DFT results

A germanium-on-manganese substitution (Ge_Mn) in MnRbFrF5 (Pmmm, #47) (1 of 4 replaced) was studied in HSE06, where its lattice parameter a equals 4.197 Å, its cell length b equals 6.175 Å, its length of lattice vector c equals 6.764 Å, its average distance from the dopant site to its 4 nearest neighbors equals 1.798 Å and its relative change in volume per atom equals 1.752 %.
Within r²SCAN, a lutetium-on-molybdenum substitution (Lu_Mo) in scheelite-type MoBaO4 (1 of 4 replaced) is found to have a total spin moment per cell of 3 Bohr magnetons and a largest atomic spin magnetic moment of 0.738 Bohr magnetons.
A neutral missing zinc atom (v_Zn) (8-fold site) in Zn4Mg6Sr (P-6m2, #187) (calculated in a cell of 33 atoms) was studied in N12, where its DOS near EF (about ±0.4 eV) equals 0.409 states/eV per atom.
SnGa3Rh4Sr2 (P-4m2, #115) was studied in BLYP, where its DOS near EF (about ±0.4 eV) equals 0.463 states/eV per atom.